DFT results

ωB97M-V/SMD//B3LYP-D4 with 12 explicit outer waters predicts that the aqueous equilibrium [Zn(H2O)6]²⁺ + C2H3N4⁻ ⇌ [Zn(C2H3N4)(H2O)5]⁺ + H2O (ligand, in any protonation state: 3-amino-1,2,4-triazole) (remark: this method missed its lab check; the method's mean absolute error on like measurements is 1.8 log units) has a common logarithm of the equilibrium binding constant at 25 °C of 6.3 and a standard reaction Gibbs energy at 25 °C of -36.0 kJ mol⁻¹.